First-principles data

| crystal | space group | case | theory | result | measured |
|---|---|---|---|---|---|
| WTa₂S₂Se₄ | Cm, monoclinic | - | HSE06+D3(BJ) | theoretical E_g (direct) 0.544 eV | - |
| InAl₄P₃Bi₂ | R3m, rhombohedral | on the lattice of InAl4P3Sb2 | HSE06 | theoretical E_g (direct) 0.521 eV | - |
| B4PAs2Sb | R3m | +0.5% biaxial strain in the (11-20) plane | LDA | theoretical E_g (direct) 1.674 eV | - |
| Zn₂SiO₄ | P3̄m1, trigonal | - | HSE06 | theoretical E_g (direct) 4.346 eV | Zn2SiO4 (willemite, R-3): band gap 5.4 eV |
| ordered Cs₀.₂₅Rb₀.₂₅Li₀.₅I | Imm2, orthorhombic | +2% biaxial strain in the (100) plane | HSE06 | theoretical E_g (direct) 4.624 eV | - |
| BeCN₂ | I4̄m2, tetragonal | - | evGW0@PBEsol | theoretical E_g (direct) 6.360 eV | - |
| Sc₃InO₆ | P3̄m1, trigonal | - | revM11 | theoretical E_g (direct) 9.910 eV | - |
| ordered AlP₀.₆Sb₀.₄ | Imm2, orthorhombic | - | HISS | theoretical E_g (direct) 1.150 eV | - |
| LaBr₂I | R3̄m, rhombohedral | - | DD-RSH-CAM | theoretical E_g (direct) 4.074 eV | - |
| ScGaCO | P6₃mc, hexagonal | on the lattice of ScAlCO | r2SCAN | theoretical E_g (direct) 2.700 eV | - |
| pyrochlore Lu₂Ti₂O₇ | - | -0.5% biaxial strain in the (001) plane | HSE06 | theoretical E_g (direct) 4.338 eV | - |
| ZnAlBO₄ | I4̄, tetragonal | +1.6% biaxial strain in the (001) plane, other dimensions held | r2SCAN | theoretical E_g (direct) 4.853 eV | - |
| zinc-blende BeS | F4̄3m, cubic | -2% biaxial strain in the (110) plane | GW (G₀W₀@PBEsol) | theoretical E_g (direct) 6.961 eV | - |
| Sn₄TiS₄Se₆ | P3m1, trigonal | at 2 GPa | HSE06+D3(BJ) | theoretical E_g (direct) 0.958 eV | - |
| Cu₂CdGeSe₄ | I4̄2m, tetragonal | on the lattice of Cu2CdSnSe4 | HSE12 | theoretical E_g (direct) 1.033 eV | unstrained Cu2CdGeSe4 (α, stannite type, I-42m): band gap 1.29 eV |
| tetragonal SiS2 | I-42d | +2.25% shear strain between [110] and [001] | HSE12 | theoretical E_g (direct) 4.652 eV | - |
| ordered CsCdBr₀.₅Cl₂.₅ | Cm, monoclinic | on the lattice of Cs2Pb2BrCl5 | HSE06 | theoretical E_g (direct) 3.754 eV | - |
| CsSnI₃ | I4/mcm, tetragonal | - | r2SCAN | theoretical E_g (direct) 0.621 eV | - |
| NaPN₂ | Fd3̄m, cubic | - | WC | theoretical E_g (direct) 0.401 eV | - |
| ordered Mg₀.₇₅Cd₀.₂₅O | Pmmm, orthorhombic | +1.5% uniaxial strain along [100], other dimensions held | LDA | theoretical E_g (direct) 2.639 eV | - |
| 15R-ZnS | - | +3.6% uniaxial strain along [11-20] | HSE06 | theoretical E_g (direct) 3.296 eV | unstrained ZnS (cubic, F-43m): band gap 3.68 eV (298 K) |
| KAg₂SbSe₄ | I4̄2m, tetragonal | - | HSE06 | theoretical E_g (direct) 1.853 eV | - |
| TlMgInCl₆ | P312, trigonal | - | r2SCAN | theoretical E_g (direct) 3.919 eV | - |
| MgBeGe₂P₄ | I4̄, tetragonal | +1% biaxial strain in the (110) plane | r2SCAN | theoretical E_g (direct) 1.560 eV | - |
| MgSiO₃ | R32, rhombohedral | at 2 GPa | GW (G₀W₀@r2SCAN) | theoretical E_g (direct) 8.649 eV | MgSiO3 (enstatite, Pbca) at ambient pressure: band gap 8.8 eV (300 K, normal-incidence specular reflectance) |
| ordered Cd₀.₂Zn₀.₈Se₀.₈Te₀.₂ | R3m, rhombohedral | +1.6% biaxial strain in the (11-20) plane | M08-HX | theoretical E_g (direct) 2.986 eV | - |
| CdSnF₆ | P312, trigonal | on the lattice of MgSnF6 | QSGW | theoretical E_g (direct) 9.793 eV | - |
| CsPdO₆Br | P312, trigonal | - | GW (G₀W₀@HSE06) | theoretical E_g (direct) 4.016 eV | - |
| In2Ga2SSe3 | Pm | -2% biaxial strain in the (001) plane | HSE06+D3(BJ) | theoretical E_g (direct) 1.773 eV; energy relative to the unstrained structure 6.922 meV/atom; direction-averaged in-plane stress σ_ip (positive for tension) -2.289 GPa | - |
| RhAsSe | P213 | at 5 GPa | rev-vdW-DF2 | theoretical E_g (direct) 1.371 eV | - |
| zinc-blende CdS | - | +1.5% uniaxial strain along [111] | DD-r2SCANH | theoretical E_g (direct) 2.382 eV | unstrained CdS (zincblende, F-43m): band gap 2.46 eV (300 K, direct) |
| SnSi3O8 | Cmmm | on the lattice of GeSi3O8 | PBEsol | theoretical E_g (direct) 4.424 eV | - |